According to r2SCAN+rVV10, the reaction O-H* + Ga(NMe2)3 → O-Ga(NMe2)2* + HNMe2 (first ligand exchange) on hydroxylated α-Al2O3(0001), with 15.3 bridging OH per nm² (1.37 nm² cell) (remark: so low a frequency is only rough) has a lower bound on the imaginary barrier frequency ω‡ of 70 cm⁻¹. According to HSE06 on r2SCAN geometries, a Ga atom (neighbours O at 1.83, 1.88 and 1.90 Å; nearest metal Ga at 2.72 Å; 1.77 Å from the defect) with the most spin in its sphere at an O vacancy holding one H (charge 0; as H on metal; the missing O was bonded to 2 Ga and 2 Zn; nearest metals Ga at 1.8 Å, Ga at 2.0 Å, Zn at 2.1 Å, Zn at 2.7 Å and Zn at 2.8 Å) in a-GaZnO (Ga:Zn = 2:1) (remark: a learned potential made the glass; this form is never the stable one in HSE06) has an integrated s spin density within the atom's PAW sphere of 0.153 electrons, an on-site p spin magnetisation within the PAW radius of 0.120 electrons and a d-projected spin population within the atomic PAW sphere of 0.008 electrons.